Ni atom dissolved interstitially in amorphous MgAl2O4, q = 0, mean over supercells | DD-PBE0 on r2SCAN geometries (remark: not checked against measurements; a learned potential made the glass; an electronic state is unsure) | migration energy barrier to a distance of 10 Å, referenced to the lowest site 2.28 eV
brookite TiO2 with 2 In for Ti and 1 O vacancy in 16 formula units, lowest arrangement found, stress-free | LDA (remark: the same calculation in r2SCAN+rVV10 missed its lab check; the rutile cell can't hold a distortion that may lower it; these methods wrongly put other TiO2 phases below rutile; the brookite cell's phonons weren't tested) | total energy with respect to the rutile phase -22.9 meV per formula unit
elementary step CH3CH2CHC* + * → CH3CHCHC* + H* on Rh(100) | optB88-vdW//rev-vdW-DF2 (remark: not checked against measurements) | energy of reaction with all species adsorbed separately -0.11 eV
adsorbate-free α-quartz SiO2(0001) slab capped by siloxane linkages, reaction GaMe3 → GaMe2* + Me* (dissociative adsorption), cell area 1.44 nm² | r2SCAN+rVV10 (remark: another bond may react more easily; may be largely strain; charges from the smooth valence density) | q_Bader of the atoms that came from the gas, with the products adsorbed 0.15 e
beryllium (Be) [#194], shear plane (0001), shear direction [2-1-10], remaining stresses zero | r2SCAN | lowest phonon frequency on a small supercell's q-grid at shear strain γ = 15.8% (zone-center acoustic modes omitted, negative for an unstable mode) 8.92 THz
HfCl4·(CH3)2NNH2 adduct preceding gas-phase protolysis to Hf(CH3N(CH3)NH)Cl3 and HCl, singlet spin state | PBE0-D3(BJ)//ωB97X-D3(BJ) (remark: not checked against measurements) | ΔH(298 K) relative to separated reactants -104.1 kJ mol⁻¹
Janus monolayer SiGeTe2 of SnS type with Si–Te in the top sublayer and Ge–Te in the bottom sublayer, polar distortion turned 90° onto the zigzag axis, polar-phase cell | r2SCAN+rVV10 (remark: not checked against measurements; the gap closes away from the polar form, so it's sensitive to the k-mesh; the gap closes, so it's sensitive to the k-mesh) | relative energy E_rel with the polar configuration as reference 105.03 meV per 4-atom cell
shorted FeCAP made of (001)-oriented Pca21 Hf0.5Zr0.5O2 and W(110) electrodes, 8 cation planes thick, ordered alloy, bcc W strained to fit the film, abrupt single-domain model, polarization counted from cubic fluorite, with Nb in place of the metal of the electrode's first plane at its top interface, at the bottom electrode | PBEsol on r2SCAN+rVV10 geometries (remark: the same calculation in r2SCAN+rVV10 missed its lab check; includes any change in the interface's bonding) | change in electron Schottky barrier height on polarization reversal (P away from minus toward the electrode) -0.54 eV